Calculated properties

Task: estimate the DFT-r2SCAN result for Ti substituting for Ni at the Σ3 (111)[1-10] symmetric tilt grain boundary in CsCl-type NiAl (7.04 solute atoms per nm²) (remark: the solute changed the boundary's structure).
Answer: shortest Ti-Ni distance 2.62 Å, shortest Ti-Al distance 2.70 Å, Bader charge of the Ti solute 1.23 e and expansion normal to the boundary, relative to the clean one 0.42 Å